DFT results

Ga2O3 in the amorphous phase, Ga atom (bonded to 4 O; 3.09 Å from the defect) at interstitial H (charge +1; as a hydroxyl; nearest metals Ga at 2.5 Å, Ga at 2.5 Å, Ga at 2.6 Å, Ga at 2.8 Å and Ga at 2.8 Å) by r2SCAN (remark: not checked against measurements; a learned potential made the glass; without the cell's charged background, about 0.2 eV higher per unit of positive charge; with the core hole its sign may differ) => ΔEB(Ga 1s, initial state) with respect to the pristine-film Ga average 0.19 eV, Ga 1s binding energy shift in the initial-state approximation, relative to the same atom without the defect 0.07 eV
luzonite Ga3AlAs4 in No. 215, point defect Sb_{Al}, ordered structure, atoms exchanged with the bulk elements by HSE06 (remark: not checked against measurements) => defect formation energy with EF halfway between the VBM and CBM 2.85 eV, energetically most favorable charge state, Fermi level halfway between VBM and CBM 2 e, formation energy (charge +2, Fermi level at VBM) 1.18 eV, formation energy (charge +1, Fermi level at VBM) 2.10 eV, formation energy (charge 0, Fermi level at VBM) 3.42 eV
gas-phase reaction RuCp2 + Si(NH2)(OSiH3)3 → Ru(NH2)Cp + Si(OSiH3)3(cyclo[CHCHCHCHCH]), second reactant: a molecular model of an amino group on oxide; surface modeled: silicon oxynitride by ωB97X-D3(BJ) (remark: another of the model's groups binds in the highest saddle, which may lie too low) => ΔSTS (298 K, 1 bar, singlet, step 1 of 2, vs. separated reactants) -214.9 J/(mol K), zero-point vibrational energy (ZPVE) of the transition state relative to the separated reactants for singlet step 1 of 2 7.7 kJ/mol
Rh/o-Hf0.5Zr0.5O2/Rh stack in short circuit ((001)-oriented Pca2_1 film, (110)-oriented metal), film thickness 8 cation planes, chemically ordered alloy, face-centered cubic rhodium strained in-plane to match the film, atomically sharp interfaces, single-domain state, P measured from cubic fluorite by RPBE on r2SCAN+rVV10 geometries (remark: the same calculation in r2SCAN+rVV10 missed its lab check; includes any change in the interface's bonding) => electron barrier with polarization pointing away from the electrode minus that with it pointing toward the electrode -0.40 eV
breakdown of CHCHCH already adsorbed on cobalt (0001) into C2H2* and CH* by optB88-vdW//rev-vdW-DF2 (remark: not checked against measurements) => reaction energy relative to isolated adsorbed species, without coadsorbate interactions -0.28 eV
reaction CH3CH(CH3)OH* → CH3CH(CH3)O* + H* on C54-TiSi2(131) by non-spin-polarized r2SCAN+rVV10//rev-vdW-DF2 in VASP (remark: the same calculation in rev-vdW-DF2 missed its lab check; these minima needn't be the lowest) => Ea,fwd (from the adjacent pre-TS minimum) 0.497 eV, reverse activation barrier from the local minimum immediately after the transition state 1.295 eV
adsorbed CH2OH on the rhodium (111) surface already bearing 1.9 methylcyclopentadienyl groups per square nanometer, supercell area of 1.57 nm² by optB88-vdW//rev-vdW-DF2 (remark: the same calculation in rev-vdW-DF2 missed its lab check on clean surfaces; the clean surface's cell may differ in width) => ΔE_ads relative to the clean surface (positive = weaker adsorption) 0.09 eV
Mo in No. 229, complex of an interstitial O atom and a substitutional S_Mo defect, supercell of 108 sites, d_pair = 2.79 Å, no host neighbors in common, CN(O–Mo) = 5 by r2SCAN => S off-site displacement 0.40 Å
reactant complex of the gas-phase oxidative addition Ir(C2H4)(acac) + CH3CH2I → Ir(C2H4)(C2H5)(acac)I, singlet; acac: acetylacetonate by ωB97X-D3(BJ) => molar entropy at 298 K and 1 bar referenced to the isolated reactants -175.7 J/(mol K), sum of Hirshfeld atomic charges Σq over the fragment from reactant 1 -0.26 e
single Rh interstitial in H-free a-SiOC containing 9% C, q = +3, EF = Eg/2 above the VBM, average of the lowest-energy sites of all cells by r2SCAN+rVV10 on r2SCAN geometries (remark: not checked against measurements; the glass is a bond-switching model) => solution energy relative to bulk Rh 8.79 eV, solution energy relative to a free rhodium atom 3.00 eV
a regular Al-O bond near the interface of Al2O3 on 4H-SiC(0001), 1.3 Å into the amorphous Al2O3 from interface 1, the Si face, (0001), of 4H-SiC against Al2O3, total charge 0, reaction: Al-O + H2O → Al-OH + H-O by r2SCAN+rVV10 (remark: one path at one site in one model; an end point may not be fully relaxed; not checked against measurements) => relative energy of the initial state (zero: separated neutral site and H2O gas molecule) -0.65 eV, EFS relative to neutral site + H2O(g) 0.35 eV
acetylacetonate adsorbates on iridium (100), 1.86 nm² cell, acac: acetylacetonate by r2SCAN+rVV10//rev-vdW-DF2 (remark: not checked against measurements) => average formation energy per adsorbate at a coverage of 0.5 nm⁻², relative to gas-phase CH4, H2O and H2 3.87 eV, average formation energy per adsorbate at a coverage of 1.1 nm⁻², relative to gas-phase CH4, H2O and H2 3.80 eV, average formation energy per adsorbate at a coverage of 1.6 nm⁻², relative to gas-phase CH4, H2O and H2 3.80 eV, average formation energy per adsorbate at a coverage of 2.1 nm⁻², relative to gas-phase CH4, H2O and H2 4.00 eV, average formation energy per adsorbate at a coverage of 2.7 nm⁻², relative to gas-phase CH4, H2O and H2 4.09 eV, average formation energy per adsorbate at a coverage of 3.2 nm⁻², relative to gas-phase CH4, H2O and H2 4.46 eV